DFT results

Zn2SnSiP4 in C2 by r2SCAN → m_e* 0.40 m0
TiZrHfSiO8 in I-4, #82 by PBEsol → incompressibility 233 GPa